Calculated properties

Task: estimate the r2SCAN+rVV10 result for the band of the C-H stretch of CH2 bonded to C and N (the 3rd highest in wavenumber of 3 such; 2 modes per cell) at the reacting site after the step O-H* + SiMe3(NC4H8) → O-SiMe2(NC4H8)* + CH4 on α-cristobalite SiO2(101) surface with 4.9 single silanol groups per nm² (1.6 nm² per periodic cell) (remark: not checked against measurements; the product may have lower forms).
Answer: out-of-plane IR intensity per cell 37 km/mol

Task: estimate the rev-vdW-DF2 result for the band of the bend of NH bonded to two Si (the higher in wavenumber of 2 such; 2 modes per cell) at the reacting site after the step N-H* + N-Hf(NH2)3* → (N)2Hf(NH2)2* + NH3 (earlier: HfCl4 binds at N-H and loses Cl as HCl, then NH3 replaces the grafted group's Cl with NH2, releasing HCl (three times)) on (0001) face of beta-Si3N4 carrying 6.0 NH2 sites and 6.0 NH sites per nm² (1.5 nm² per periodic cell) (remark: not checked against measurements; the product may have lower forms).
Answer: out-of-plane IR intensity per cell 11 km/mol

Q: What does DFT-PBEsol give for the band of the bend of OH bonded to Ga and In (one mode per cell) at the reacting site after the step O-H* + Si2Cl6 → O-Si(SiCl3)Cl2* + HCl (SiCl3 = trichlorosilyl) on amorphous InGaZnO4 with 6.9 OH/nm² (1.2 nm² per periodic cell) (remark: not checked against measurements; one small patch, and a learned potential made the glass; the product may have lower forms)?
A: The out-of-plane IR intensity per cell is 0.2 km/mol.

Task: estimate the DFT-PBEsol result for the band of the bend of OH bonded to Si (mixed with the Si-O stretch of OH bonded to Si; 2 modes per cell) at the reacting site before the step O-H* + Hf(NEtMe)4 → O-Hf(NEtMe)3* + HNEtMe on OH/H-terminated Si(100)-(2×1) (one of each per dimer, all OH on the same side of the dimer row) (1.2 nm² per periodic cell) (remark: not checked against measurements).
Answer: out-of-plane IR intensity per cell 26 km/mol